compound; symmetry; case; method; result
Ni₂Pt₂Fe₃Mn; Pmmm; -; PET-OMat-S (machine-learned potential); V/N 12.8 A^3/atom
NbBiSr₂O₆; Pmm2; -; PBEsol; "ρ 5.718 g/cm^3; mean NN distance 2.084 Å; cell length a 3.977 Å; unit cell dimension b 7.820 Å; unit-cell edge length c 5.351 Å; ⟨d⟩ from the Sr site to its 8 NNs 2.758 Å"
SnMgO₂; R3̄m; same cell size and shape as MgZnO₂; PBE; density of states within about 0.2 eV of the Fermi energy 0.085 states/eV per atom
YSc2Ga3N6; P3m1; -; PET-MAD-S 1.6 (machine-learned potential); formation enthalpy -1.11 eV/atom
Ga₃ScO₆; R3; -; PBE; average electron effective mass 0.31 m₀
AlAgCoRu; F4̄3m; same cell size and shape as RuRhAgAl; PBE; "mean NN distance 2.677 Å; ⟨d⟩ from the Co site to its 8 NNs 2.677 Å"
Pt₄Si₃Ge; Pm; under biaxial strain of -1.5% in the (001) plane; PET-OMAD-S (machine-learned potential); V/N 15.0 A^3/atom
SnInAg; Cm; under biaxial strain of +2% in the (010) plane; r2SCAN; density of states within about 0.2 eV of the Fermi energy 0.427 states/eV per atom